Simulation summary

| compound | space group | case | method | remark | result |
|---|---|---|---|---|---|
| carbon | Fd-3m | point defect Ni_{C}, charge +1, spin 1/2, about C2v symmetry, nucleus: C with 3 C at 1.51 to 1.52 Å and 1 Ni at 1.78 Å, 1.78 Å from the atom with the most spin, mean of 2 alike | PBEsol on HSE06 geometries | - | isotropic ¹³C hyperfine coupling a -4.47 MHz; axial ¹³C hyperfine coupling b (A∥ = a + 2b) -0.22 MHz; net spin on the atom (in its Voronoi cell) 0.004 electrons |
| 4H-silicon carbide | - | point defect Ir_{Si}, 4H polytype, charge -1, spin 1, on the hexagonal site of Si, about Cs symmetry, nucleus: C with 3 Si at 1.84 to 1.85 Å and 1 Ir at 2.04 Å, 2.04 Å from the atom with the most spin | HSE06 | the ground state is unsure | isotropic ¹³C hyperfine coupling a 4.61 MHz; axial ¹³C hyperfine coupling b (A∥ = a + 2b) 5.30 MHz; net spin on the atom (in its Voronoi cell) 0.156 electrons; net s spin on the atom (in its PAW sphere) 0.003 electrons; net p spin on the atom (in its PAW sphere) 0.062 electrons |